{"compound": "FePtNi₁₄", "space_group": "Amm2", "system": "(100) biaxial strain, ε∥ = -2.25%, ε⊥ = 0", "method": "PBEsol", "net spin moment [μB per atom]": 0.70}